Computed values

Formula & Space group & System & Theory & Remark & Result \\
\hline
Cu3Al & Pmmn & 0.2 at.% excess Cu, with the a axis shorter than b & r2SCAN + dilute-defect thermodynamics & this method missed its lab check on diffusion in compounds; a lower path may exist & effective activation energy at 300 °C of diffusion by the Al antisite-vacancy pair, formation plus migration (along a) 2.65 eV; effective activation energy at 300 °C of diffusion by the divacancy, formation plus migration (along a) 3.17 eV \\
formation of SiCl$_2$FSiF$_3$ from SiF$_4$ and SiCl$_2$ via gas-phase insertion & - & - & CCSD(T)//ωB97X-D3(BJ) & - & reaction enthalpy at 298 K -106.4 kJ/mol \\
clean Ge(001)-2×1 & - & reaction PH3(g) → PH2* + H* (dissociative adsorption; PH2 goes to the Ga atom and H to the Ge atom) at the two atoms of one dimer (bare Ge and bare Ga), 2.56 nm² cell & HSE06-D3(BJ)//r2SCAN+rVV10 & not checked against measurements & reaction energy (from the separated reactants to the product) -1.13 eV \\
amorphous InGaZnO4 of low density (4.75 g/cm³) & - & O atom (neighbours Ga at 1.88 Å (which has 4 O), In at 2.03 Å (5 O), In at 2.11 Å (3 O); 3.15 Å from the defect) at an O vacancy (charge 0; the missing O was bonded to 1 In and 2 Ga; nearest metals In at 1.6 Å, Ga at 1.6 Å, Ga at 2.5 Å, Ga at 3.3 Å and Ga at 3.6 Å) & r2SCAN & not checked against measurements; a learned potential made the glass; includes a lasting rearrangement of the glass; with the core hole its sign may differ & initial-state O 1s binding-energy shift (relative to its element's mean in the defect-free film) -0.37 eV; initial-state O 1s binding-energy shift (relative to the same atom without the defect) -0.81 eV \\
polar orthorhombic (Pca21) ZrO2 with Ba on 3.12% of the cation sites and compensating vacancies on 1.56% of the O sites & - & (111) film at +1% biaxial strain, one quasi-random Zr31BaO63 cell, uniform polarization reversal with oxygen crossing the cation planes, through Pbcm & HSE06 on r2SCAN+rVV10 geometries & not checked against measurements & switching barrier 161.1 meV per formula unit \\
gaseous TeCl(OMe) & - & name: chloro(methoxo)tellurium & ωB97M-V//ωB97X-D3(BJ) & - & change in the cation's energy on relaxing from the neutral's geometry -0.24 eV; change in the anion's energy on relaxing from the neutral's geometry -1.39 eV \\
gaseous Ge(O)Me2 & - & name: dimethyloxogermanium & binary-encounter-Bethe (BEB) theory on Hartree-Fock orbitals with an ωB97M-V threshold & not checked against measurements & peak total electron-impact ionization cross section 10.4 Å²; electron energy at the peak of the ionization cross section 76 eV \\
clean Ge(001)-2x1 with its in-plane lattice constant changed by −3.0% & - & reaction SiH2Cl2(g) → SiHCl2* + H* (dissociative adsorption) at the two atoms of one dimer (bare Ge and bare Ge), 2.41 nm² cell & transition-state theory on r2SCAN+rVV10 & this method missed its lab check on barriers & log10 of the rate of crossing the barrier in s⁻¹ (from the gas at 1 Torr, per free site, 300 °C) -0.2; log10 of the rate of crossing the barrier in s⁻¹ (from the gas at 1 Torr, per free site, 400 °C) 0.0; log10 of the rate of crossing the barrier in s⁻¹ (from the gas at 1 Torr, per free site, 500 °C) 0.2; log10 of the rate constant of crossing the barrier in s⁻¹ (from the adsorbed state, 300 °C) 7.1; log10 of the rate constant of crossing the barrier in s⁻¹ (from the adsorbed state, 400 °C) 7.8; log10 of the rate constant of crossing the barrier in s⁻¹ (from the adsorbed state, 500 °C) 8.3 \\
*Ta(NH)Br$_4$ + *H → *Ta(NH)Br$_3$ + *HBr step over N-terminated ε-phase TaN(10-11) & - & - & rev-vdW-DF2 & this method missed its lab check; only an estimate, as no saddle converged & activation barrier from the separately adsorbed reactants 1.64 eV \\
gas-phase reaction Al(N(CH3)2)2Br → AlH(N(CH3)2)Br + CH3NCH2 & - & - & r2SCAN-D4//PBE0-D3(BJ) & the same calculation in ωB97M-V missed its lab check on main-group barriers; the saddle lies below the separated products & activation enthalpy at 298 K (one step) 159.3 kJ/mol \\
surface reaction CCHCH(O)CHCHC_ads → CCHCHC(O)CHC_ads + H_ads on single-crystal Ru(10-15) & - & - & RPBE//rev-vdW-DF2 & - & activation barrier from the adsorbed reactant 0.77 eV \\
gas-phase dissociative ionization e⁻ + AgCl(PMe3) → AgCl + PMe3⁺ + 2 e⁻ & - & - & PBE0-D3(BJ)//ωB97X-D3(BJ) & not checked against measurements & thermochemical threshold energy at 0 K 9.51 eV \\
gas-phase dissociative ionization e⁻ + TiEtCl3 → TiEtCl2⁺ + Cl + 2 e⁻ & - & - & r2SCAN-D4//ωB97X-D3(BJ) & not checked against measurements & thermochemical threshold energy at 0 K 11.85 eV \\
germanium-doped Hf$_{0.5}$Zr$_{0.5}$O$_2$ in the polar Pca2_1 phase, Ge on 6.25% of cation sites & - & (001) film at -1% biaxial strain, one quasi-random Hf15Zr15Ge2O64 cell, uniform polarization reversal with the polar and spacer layers swapping roles & r2SCAN & the same calculation in r2SCAN+rVV10 missed its lab check; real films switch at far lower fields & intrinsic coercive field from the path's steepest slope (forward) 10.1 MV/cm; intrinsic coercive field from the path's steepest slope (backward) 9.4 MV/cm \\
interstitially incorporated Ag in amorphous TiN & - & relaxed from the largest voids, mean over sites & r2SCAN & this method missed its lab check; a learned potential made the glass; the glass settled further at some sites; other atoms move most in some hops; single hops understate the barrier to diffusion & barrier of the easiest single hop 1.83 eV; solution energy at the easiest hop's saddle (against bulk Ag) 3.80 eV \\
SiOC(CH$_3$)(CHC(CH$_3$)(O))* on Mo(110) & - & - & rev-vdW-DF2 & this method missed its lab check; some starts fell apart, so it may be short-lived & formation energy (against CH4(g), H2O(g), SiH4(g) and H2(g)) 2.07 eV \\